* amorphous InGaZnO₄ quenched at 3 K/ps, O atom (bonded to 1 In and 2 Ga; 3.50 Å from the defect) at an O vacancy holding two H (charge 0; as two H on metals; the missing O was bonded to 2 In and 1 Zn; nearest metals In at 2.0 Å, In at 2.1 Å, Zn at 2.2 Å, Ga at 2.9 Å and Zn at 3.3 Å): r2SCAN (remark: not checked against measurements; a learned potential made the glass; with the core hole its sign may differ) initial-state O 1s binding-energy shift (relative to its element's mean in the defect-free film) -0.17 eV, initial-state O 1s binding-energy shift (relative to the same atom without the defect) -0.10 eV